## Hf2TiZrO8 (P-42m)
PBEsol results
remark: doubtful: the cell and its end members may not have kept one structure
energy of mixing from Hf3ZrO8 and Ti3ZrO8 in the P-42m structure: -30.51 meV/atom